DFT results

Compound & Case & Method & Remark & net Mo atom uptake per ALD cycle at 200 °C [atoms/nm²] & net Mo atom uptake per ALD cycle at 300 °C [atoms/nm²] & net Mo atom uptake per ALD cycle at 400 °C [atoms/nm²] \\
\hline
thermal ALD of Mo on Mo(110) from MoHCp(CO)3, then H2 & doses: 10 Pa for 2 s then 100 Pa for 10 s, with 5 s purges & a mean-field microkinetic model on r2SCAN+rVV10//rev-vdW-DF2 (worse than guessing on published processes) & this model missed its lab check; the model has no sink for the precursor's carbon, so any that stays limits growth; no growth of Mo, with solid MoC favoured; that may be false, as this functional puts deposition too far uphill & 0.00 & 0.029 & 0.057 \\